At the PET-OMAD-S (machine-learned potential) level, the (100) facet of C4MoTa4 in No. 87 (6.9 Å film) shows a surface energy σ of 2.79 J m⁻². At the DFT-PBEsol level, the (100) facet of HgS in No. 31 (15.3 Å film) shows a surface energy σ of 0.01 J m⁻². At the DFT-r2SCAN level, the (11-20) facet of HgMgS4Zn2 in No. 160 (3.9 Å film) shows a surface energy σ of 0.36 J m⁻². At the r²SCAN+SOC level, the (010) facet of Hf2IrPd in No. 63 (9.6 Å film) (remark: doubtful: it includes the strain energy of another functional's geometry) shows a surface energy σ of 1.99 J m⁻². At the HISS level, the (100) facet of CdO2Zn in No. 33 (14.7 Å film) (remark: doubtful: it includes the strain energy of another functional's geometry) shows a surface energy σ of 0.92 J m⁻². At the DFT-PBEsol level, the (10-10) surface of Zr2Ge in P-62m (12.8 Å film) shows a surface energy σ of 2.05 J m⁻². According to DFT-PBEsol, the (010) facet of Al2Ga2PSb3 in No. 8 (10.5 Å film) has a surface energy σ of 0.60 J m⁻². According to HISS, the (10-10) facet of MgRh3Y2 in No. 164 (4.0 Å film) (remark: doubtful: it includes the strain energy of another functional's geometry) has a surface energy σ of 1.62 J m⁻². At the DFT (LDA) level, the (0001) facet of Ga4Ir2Sc in No. 166 (6.9 Å film) (remark: doubtful: it includes the strain energy of another functional's geometry) shows a surface energy σ of 1.60 J m⁻². According to DFT (LDA), the (001) facet of Si10Ta2W3 in No. 12 (10.2 Å film) (remark: doubtful: it includes the strain energy of another functional's geometry) has a surface energy σ of 2.45 J m⁻². According to DFT-HSE06, the (010) surface of Ba3Mg2As4 in C2/m (4.5 Å film) (remark: doubtful: it includes the strain energy of another functional's geometry) has a surface energy σ of 0.67 J m⁻². According to PET-OMAD-S (machine-learned potential), the (100) facet of CS5Ta4 in No. 12 (21.9 Å film) has a surface energy σ of 0.32 J m⁻².